Computed values

intermetallic Pt2CuZn (Fm-3m, cubic) by r2SCAN meta-GGA -> mean atomic volume 13.7 A^3/atom
intermetallic BaPt5Au7 (Imm2, orthorhombic) by r2SCAN meta-GGA -> DOS(E_F) 0.45 per eV per atom
intermetallic YHfCu10 (Pmmm, orthorhombic) by r2SCAN meta-GGA -> unscreened Drude ħω_p 5.10 eV, lowest unscreened intraband plasma energy over electric-field directions 4.26 eV, lowest plasmon energy 13.10 eV, localized surface plasmon resonance quality factor −ε_1/ε_2 at 633 nm 0.71, opaque-surface solar absorptance α_sol 30 %, T_vis of a 10 nm film 34 %
PbSnO3 (Fd-3m) by r2SCAN meta-GGA -> unscreened Drude ħω_p 1.50 eV, lowest plasmon energy 20.67 eV, opaque-surface solar absorptance α_sol 82 %, T_vis of a 10 nm film 78 %, mean imaginary part of the interband dielectric function from 800 to 2500 nm 3.9